DFT results

Task: estimate the r2SCAN+U result for K2Cr3Cl2F6 (P21/c).
Answer: Néel transition temperature 24 K, MFA critical temperature Tc 53 K, paramagnetic Curie temperature θp -49 K, magnon band width 9.9 meV, maximum magnon velocity 3.0 km s⁻¹ and minimum magnon velocity v_min 0.87 km s⁻¹

Task: estimate the DFT-r2SCAN result for Sr₃Ga₁₁ (No. 71).
Answer: Sr 4d PDOS at EF (states/eV/Sr atom) 0.32, Ga 4s PDOS at EF (states/eV/Ga atom) 0.074 and Ga 4p PDOS at EF (states/eV/Ga atom) 0.25